| Compound | System | Method | Remark | Result |
|---|---|---|---|---|
| non-crystalline In–Ga–Zn oxide with [In]:[Ga]:[Zn] = 1:3:6 | Zn atom (neighbours O at 1.92, 1.93, 1.99 and 2.08 Å; nearest metal Zn at 2.84 Å; 4.91 Å from the defect) at an O vacancy holding one H (charge 0; as H on metal; the missing O was bonded to 1 Ga and 3 Zn; nearest metals Ga at 1.8 Å, Zn at 1.9 Å, Zn at 2.4 Å, Zn at 2.7 Å and Ga at 2.9 Å) | LAK on r2SCAN geometries | a learned potential made the glass; it may ionize in a larger cell; this form is never the stable one in HSE06 | Ns↑ − Ns↓ in the atom's PAW sphere 0.005 electrons; p-orbital spin population in the atom's PAW sphere 0.003 electrons; d-orbital spin population in the atom's PAW sphere 0.002 electrons |
| non-crystalline In–Ga–Zn oxide with [In]:[Ga]:[Zn] = 1:4:1 | Ga atom (neighbours O at 1.90, 1.92, 1.94 and 2.07 Å; nearest metal Ga at 2.84 Å; 1.86 Å from the defect) with the most spin in its sphere at an O vacancy (charge +1; the missing O was bonded to 3 In and 1 Ga; nearest metals Ga at 1.9 Å, In at 2.3 Å, In at 2.6 Å, In at 2.6 Å and Ga at 3.2 Å) | r2SCAN | a learned potential made the glass; this form is never the stable one in HSE06 | Ns↑ − Ns↓ in the atom's PAW sphere 0.071 electrons; p-orbital spin population in the atom's PAW sphere 0.059 electrons; d-orbital spin population in the atom's PAW sphere 0.008 electrons |
| Ga-Zn-O in the amorphous phase (Ga:Zn at. ratio 1:5) | O atom (neighbours Ga at 1.91 Å (which has 3 O), Zn at 2.02 Å (4 O), Zn at 2.03 Å (4 O), Zn at 2.05 Å (4 O); 3.2 Å from the defect) at an O vacancy (charge +1; the missing O was bonded to 2 Ga and 1 Zn; nearest metals Ga at 1.6 Å, Zn at 1.8 Å, Ga at 2.1 Å, Zn at 3.4 Å and Zn at 3.4 Å) | LAK on r2SCAN geometries | a learned potential made the glass; this form is never the stable one in HSE06 | Ns↑ − Ns↓ in the atom's PAW sphere 0.005 electrons; p-orbital spin population in the atom's PAW sphere 0.060 electrons |
| amorphous InGaZnO4 | In atom (neighbours O at 2.10, 2.11, 2.13, 2.17 and 2.21 Å; nearest metal Zn at 3.16 Å; 5.15 Å from the defect) at an O vacancy holding one H (charge 0; as H on metal; the missing O was bonded to 1 In, 1 Ga and 1 Zn; nearest metals In at 1.9 Å, Zn at 2.0 Å, Ga at 2.3 Å, In at 2.8 Å and In at 3.5 Å) | HSE06 on r2SCAN geometries | a learned potential made the glass; it may ionize in a larger cell; this form is never the stable one in HSE06 | Ns↑ − Ns↓ in the atom's PAW sphere 0.006 electrons; p-orbital spin population in the atom's PAW sphere 0.001 electrons; d-orbital spin population in the atom's PAW sphere 0.001 electrons |
| In-Zn-O in the amorphous phase (In:Zn at. ratio 1:2) | O atom (neighbours Zn at 1.95 Å (which has 4 O), Zn at 2.03 Å (5 O), In at 2.11 Å (4 O), In at 2.23 Å (6 O); 3.04 Å from the defect) at an O vacancy (charge +1; the missing O was bonded to 2 In and 2 Zn; nearest metals In at 2.0 Å, Zn at 2.3 Å, Zn at 2.5 Å, In at 2.7 Å and Zn at 3.2 Å) | LAK on r2SCAN geometries | a learned potential made the glass; it may ionize in a larger cell; this form is never the stable one in HSE06 | Ns↑ − Ns↓ in the atom's PAW sphere 0.006 electrons; p-orbital spin population in the atom's PAW sphere 0.058 electrons |
| Ga-Zn-O in the amorphous phase (Ga:Zn at. ratio 2:1) | Ga atom (neighbours O at 1.89, 1.92, 1.94 and 2.03 Å; nearest metal Ga at 2.96 Å; 1.88 Å from the defect) with the most spin in its sphere at an O vacancy (charge +1; the missing O was bonded to 3 Ga; nearest metals Ga at 1.6 Å, Ga at 1.8 Å, Ga at 1.9 Å, Ga at 3.3 Å and Zn at 3.5 Å) | r2SCAN | a learned potential made the glass; it may ionize in a larger cell; this form is never the stable one in HSE06 | Ns↑ − Ns↓ in the atom's PAW sphere 0.070 electrons; p-orbital spin population in the atom's PAW sphere 0.059 electrons; d-orbital spin population in the atom's PAW sphere 0.015 electrons |
| non-crystalline In–Ga–Zn oxide with [In]:[Ga]:[Zn] = 4:1:1 | O atom (neighbours Ga at 1.91 Å (which has 5 O), Ga at 2.05 Å (4 O), In at 2.10 Å (5 O), In at 2.24 Å (6 O); 2.73 Å from the defect) at an O vacancy holding one H (charge 0; as H on metal; the missing O was bonded to 3 In and 1 Zn; nearest metals In at 1.9 Å, Ga at 1.9 Å, In at 2.5 Å, In at 3.0 Å and Zn at 3.0 Å) | r2SCAN | a learned potential made the glass; the structure isn't a minimum in HSE06; it may ionize in a larger cell; this form is never the stable one in HSE06 | Ns↑ − Ns↓ in the atom's PAW sphere 0.003 electrons; p-orbital spin population in the atom's PAW sphere 0.035 electrons |
| Ga-Zn-O in the amorphous phase (Ga:Zn at. ratio 1:2) | O atom (neighbours Ga at 1.85 Å (which has 4 O), Ga at 1.89 Å (5 O), Zn at 1.97 Å (4 O); H at 2.25 Å; 2.25 Å from the defect) at interstitial H (charge 0; as H on metal; nearest metals Zn at 1.8 Å, Zn at 2.3 Å, Zn at 2.4 Å, Ga at 2.7 Å and Ga at 2.8 Å) | HSE06 on r2SCAN geometries | a learned potential made the glass; the structure isn't a minimum in HSE06; this form is never the stable one in HSE06 | Ns↑ − Ns↓ in the atom's PAW sphere 0.004 electrons; p-orbital spin population in the atom's PAW sphere 0.071 electrons |
| amorphous In-Ga-Zn oxide (In:Ga:Zn = 1:1:2) | Ga atom (neighbours O at 1.78, 1.82, 1.87 and 2.03 Å; nearest metal Zn at 2.90 Å; 4.48 Å from the defect) at interstitial H (charge 0; as H on metal; nearest metals Zn at 1.6 Å, Zn at 2.1 Å, Zn at 2.8 Å, Zn at 3.2 Å and In at 3.3 Å) | HSE06 on r2SCAN geometries | a learned potential made the glass; the structure isn't a minimum in HSE06; this form is never the stable one in HSE06 | Ns↑ − Ns↓ in the atom's PAW sphere 0.002 electrons; p-orbital spin population in the atom's PAW sphere 0.006 electrons; d-orbital spin population in the atom's PAW sphere 0.002 electrons |
| amorphous In-Ga-Zn oxide (In:Ga:Zn = 4:2:3) | In atom (neighbours O at 2.07, 2.07, 2.10 and 2.16 Å; nearest metal In at 3.09 Å; 2.15 Å from the defect) at an O vacancy (charge +1; the missing O was bonded to 2 In and 1 Zn; nearest metals In at 2.0 Å, Zn at 2.1 Å, In at 2.2 Å, Ga at 3.5 Å and In at 3.5 Å) | HSE06 on r2SCAN geometries | a learned potential made the glass; it may ionize in a larger cell; this form is never the stable one in HSE06 | Ns↑ − Ns↓ in the atom's PAW sphere 0.042 electrons; p-orbital spin population in the atom's PAW sphere 0.020 electrons; d-orbital spin population in the atom's PAW sphere 0.007 electrons |
| Ga-Zn-O in the amorphous phase (Ga:Zn at. ratio 1:1) | H atom (neighbours Zn at 1.76 Å (which has 4 O); nearest O at 2.22 and 2.44 Å) with the most spin in its sphere at interstitial H (charge 0; as H on metal; nearest metals Zn at 1.8 Å, Ga at 2.6 Å, Ga at 2.7 Å, Ga at 2.8 Å and Ga at 2.9 Å) | r2SCAN | a learned potential made the glass; this form is never the stable one in HSE06 | Ns↑ − Ns↓ in the atom's PAW sphere 0.280 electrons |
| amorphous Ga-Zn oxide (Ga:Zn = 5:1) | Ga atom (neighbours O at 1.83, 1.92 and 1.96 Å; H at 2.19 Å; nearest metal Ga at 2.87 Å; 1.34 Å from the defect) with the most spin in its sphere at an O vacancy holding one H (charge 0; as H on metal; the missing O was bonded to 3 Ga; nearest metals Ga at 1.3 Å, Ga at 1.7 Å, Ga at 2.8 Å, Ga at 3.3 Å and Ga at 3.5 Å) | LAK on r2SCAN geometries | a learned potential made the glass; this form is never the stable one in HSE06 | Ns↑ − Ns↓ in the atom's PAW sphere 0.091 electrons; p-orbital spin population in the atom's PAW sphere 0.073 electrons; d-orbital spin population in the atom's PAW sphere 0.008 electrons |
| non-crystalline In–Ga–Zn oxide with [In]:[Ga]:[Zn] = 1:3:2 | Ga atom (neighbours O at 1.84, 1.84 and 1.87 Å; nearest metal Zn at 2.79 Å; 1.93 Å from the defect) with the most spin in its sphere at an O vacancy holding one H (charge 0; as H on metal; the missing O was bonded to 2 Ga and 1 Zn; nearest metals Zn at 1.4 Å, Ga at 1.9 Å, Ga at 2.3 Å, Zn at 3.1 Å and Zn at 3.7 Å) | HSE06 on r2SCAN geometries | a learned potential made the glass; this form is never the stable one in HSE06 | Ns↑ − Ns↓ in the atom's PAW sphere 0.079 electrons; p-orbital spin population in the atom's PAW sphere 0.116 electrons; d-orbital spin population in the atom's PAW sphere 0.009 electrons |
| non-crystalline In–Ga–Zn oxide with [In]:[Ga]:[Zn] = 1:2:1 | Ga atom (neighbours O at 1.81, 1.82 and 1.90 Å; nearest metal Zn at 2.78 Å; 1.78 Å from the defect) with the most spin in its sphere at an O vacancy (charge +1; the missing O was bonded to 1 In, 2 Ga and 1 Zn; nearest metals Ga at 1.8 Å, In at 1.9 Å, Ga at 2.1 Å, Zn at 2.5 Å and Zn at 3.5 Å) | HSE06 on r2SCAN geometries | a learned potential made the glass; this form is never the stable one in HSE06 | Ns↑ − Ns↓ in the atom's PAW sphere 0.053 electrons; p-orbital spin population in the atom's PAW sphere 0.093 electrons; d-orbital spin population in the atom's PAW sphere 0.020 electrons |
| amorphous In-Ga-Zn oxide (In:Ga:Zn = 2:1:1) | In atom (neighbours O at 2.12, 2.15, 2.23, 2.23, 2.24 and 2.33 Å; nearest metal Zn at 2.89 Å; 4.93 Å from the defect) at an O vacancy (charge +1; the missing O was bonded to 1 In, 1 Ga and 1 Zn; nearest metals Ga at 1.6 Å, In at 2.3 Å, Zn at 2.6 Å, Ga at 3.4 Å and Zn at 3.5 Å) | r2SCAN | a learned potential made the glass; this form is never the stable one in HSE06 | Ns↑ − Ns↓ in the atom's PAW sphere 0.002 electrons; p-orbital spin population in the atom's PAW sphere 0.001 electrons; d-orbital spin population in the atom's PAW sphere 0.001 electrons |
| In-Zn-O in the amorphous phase (In:Zn at. ratio 1:1) | H atom (neighbours Zn at 1.70 Å (which has 5 O), In at 2.07 Å (4 O), In at 2.43 Å (5 O); nearest O at 2.40 and 2.41 Å) with the most spin in its sphere at interstitial H (charge 0; as H on metal; nearest metals Zn at 1.7 Å, In at 2.1 Å, In at 2.4 Å, In at 3.0 Å and In at 3.3 Å) | r2SCAN | a learned potential made the glass; the structure isn't a minimum in HSE06; this form is never the stable one in HSE06 | Ns↑ − Ns↓ in the atom's PAW sphere 0.158 electrons |
| amorphous Ga2O3 | O atom (neighbours Ga at 1.88 Å (which has 4 O), Ga at 1.89 Å (3 O), Ga at 1.92 Å (4 O); 2.89 Å from the defect) at an O vacancy (charge +1; the missing O was bonded to 3 Ga; nearest metals Ga at 1.8 Å, Ga at 1.8 Å, Ga at 1.9 Å, Ga at 3.4 Å and Ga at 3.5 Å) | LAK on r2SCAN geometries | a learned potential made the glass; this form is never the stable one in HSE06 | Ns↑ − Ns↓ in the atom's PAW sphere 0.007 electrons; p-orbital spin population in the atom's PAW sphere 0.065 electrons |
| non-crystalline In–Ga–Zn oxide with [In]:[Ga]:[Zn] = 2:1:3 | Zn atom (neighbours O at 1.86, 1.91 and 1.99 Å; H at 1.71 Å; nearest metal Zn at 2.69 Å; 1.71 Å from the defect) at interstitial H (charge 0; as H on metal; nearest metals Zn at 1.7 Å, Zn at 1.8 Å, Zn at 2.1 Å, Zn at 3.5 Å and Ga at 3.5 Å) | r2SCAN | a learned potential made the glass; the structure isn't a minimum in HSE06; this form is never the stable one in HSE06 | Ns↑ − Ns↓ in the atom's PAW sphere -0.005 electrons; p-orbital spin population in the atom's PAW sphere 0.012 electrons; d-orbital spin population in the atom's PAW sphere 0.042 electrons |
| amorphous In-Zn oxide (In:Zn = 2:1) | In atom (neighbours O at 2.07, 2.08, 2.23, 2.25, 2.43 and 2.59 Å; nearest metal In at 3.29 Å; 5.42 Å from the defect) at an O vacancy (charge +1; the missing O was bonded to 3 In; nearest metals In at 1.8 Å, In at 2.3 Å, In at 3.4 Å, In at 3.6 Å and In at 3.7 Å) | HSE06 on r2SCAN geometries | a learned potential made the glass; it may ionize in a larger cell; this form is never the stable one in HSE06 | Ns↑ − Ns↓ in the atom's PAW sphere 0.003 electrons; p-orbital spin population in the atom's PAW sphere 0.003 electrons; d-orbital spin population in the atom's PAW sphere 0.001 electrons |
| amorphous In-Ga oxide (In:Ga = 1:5) | Ga atom (neighbours O at 1.87, 1.87 and 1.89 Å; nearest metal Ga at 3.19 Å; 1.9 Å from the defect) with the most spin in its sphere at an O vacancy (charge +1; the missing O was bonded to 1 In and 3 Ga; nearest metals Ga at 1.9 Å, Ga at 2.2 Å, Ga at 2.3 Å, In at 2.5 Å and Ga at 3.4 Å) | HSE06 on r2SCAN geometries | a learned potential made the glass; this form is never the stable one in HSE06 | Ns↑ − Ns↓ in the atom's PAW sphere 0.113 electrons; p-orbital spin population in the atom's PAW sphere 0.082 electrons; d-orbital spin population in the atom's PAW sphere 0.013 electrons |
| non-crystalline In–Ga–Zn oxide with [In]:[Ga]:[Zn] = 2:1:2 | Zn atom (neighbours O at 1.95, 1.99, 2.00 and 2.05 Å; H at 1.69 Å; nearest metal Zn at 2.96 Å; 1.69 Å from the defect) at interstitial H (charge 0; as H on metal; nearest metals Zn at 1.7 Å, In at 2.0 Å, Zn at 3.1 Å, In at 3.2 Å and Ga at 3.3 Å) | r2SCAN | a learned potential made the glass; the structure isn't a minimum in HSE06; this form is never the stable one in HSE06 | Ns↑ − Ns↓ in the atom's PAW sphere -0.012 electrons; p-orbital spin population in the atom's PAW sphere -0.012 electrons; d-orbital spin population in the atom's PAW sphere 0.109 electrons |
| amorphous In-Ga-Zn oxide (In:Ga:Zn = 2:3:1) | Ga atom (neighbours O at 1.80, 1.86, 1.89, 1.90 and 2.17 Å; nearest metal Zn at 2.84 Å; 2.58 Å from the defect) at interstitial H (charge 0; as H on metal; nearest metals Zn at 1.8 Å, Ga at 2.6 Å, Ga at 2.7 Å, Ga at 2.9 Å and Zn at 3.1 Å) | LAK on r2SCAN geometries | a learned potential made the glass; this form is never the stable one in HSE06 | Ns↑ − Ns↓ in the atom's PAW sphere -0.002 electrons; p-orbital spin population in the atom's PAW sphere -0.003 electrons; d-orbital spin population in the atom's PAW sphere -0.001 electrons |
| non-crystalline In–Ga–Zn oxide with [In]:[Ga]:[Zn] = 3:1:2 | In atom (neighbours O at 2.08, 2.10, 2.17, 2.17 and 2.25 Å; nearest metal In at 2.98 Å; 2.09 Å from the defect) at an O vacancy (charge +1; the missing O was bonded to 2 In and 1 Ga; nearest metals In at 1.9 Å, In at 2.1 Å, Ga at 2.3 Å, In at 3.3 Å and In at 3.7 Å) | LAK on r2SCAN geometries | a learned potential made the glass; it may ionize in a larger cell; this form is never the stable one in HSE06 | Ns↑ − Ns↓ in the atom's PAW sphere 0.034 electrons; p-orbital spin population in the atom's PAW sphere 0.042 electrons; d-orbital spin population in the atom's PAW sphere 0.012 electrons |
| non-crystalline In–Ga–Zn oxide with [In]:[Ga]:[Zn] = 10:1:1 | H atom (neighbours In at 1.87 Å (which has 4 O), In at 1.95 Å (4 O); nearest O at 2.76 and 2.82 Å) at an O vacancy holding one H (charge 0; as H on metal; the missing O was bonded to 4 In; nearest metals In at 1.9 Å, In at 2.3 Å, Zn at 2.6 Å, In at 2.8 Å and In at 2.9 Å) | r2SCAN | a learned potential made the glass; it may ionize in a larger cell; this form is never the stable one in HSE06 | Ns↑ − Ns↓ in the atom's PAW sphere 0.008 electrons |
| non-crystalline In–Ga–Zn oxide with [In]:[Ga]:[Zn] = 3:1:1 | In atom (neighbours O at 2.04, 2.11, 2.12, 2.13 and 2.46 Å; nearest metal In at 3.33 Å; 2.45 Å from the defect) at an O vacancy (charge +1; the missing O was bonded to 2 In, 1 Ga and 1 Zn; nearest metals Ga at 1.9 Å, In at 2.4 Å, In at 2.5 Å, Zn at 2.5 Å and In at 3.6 Å) | LAK on r2SCAN geometries | a learned potential made the glass; it may ionize in a larger cell; this form is never the stable one in HSE06 | Ns↑ − Ns↓ in the atom's PAW sphere 0.005 electrons; p-orbital spin population in the atom's PAW sphere -0.001 electrons; d-orbital spin population in the atom's PAW sphere 0.000 electrons |
| In-Ga-O in the amorphous phase (In:Ga at. ratio 1:1) | In atom (neighbours O at 2.05, 2.11, 2.24 and 2.26 Å; nearest metal Ga at 2.93 Å; 1.87 Å from the defect) with the most spin in its sphere at an O vacancy (charge +1; the missing O was bonded to 3 In and 1 Ga; nearest metals In at 1.9 Å, In at 2.1 Å, Ga at 2.4 Å, In at 2.6 Å and In at 3.8 Å) | LAK on r2SCAN geometries | a learned potential made the glass; this form is never the stable one in HSE06 | Ns↑ − Ns↓ in the atom's PAW sphere 0.110 electrons; p-orbital spin population in the atom's PAW sphere 0.098 electrons; d-orbital spin population in the atom's PAW sphere 0.000 electrons |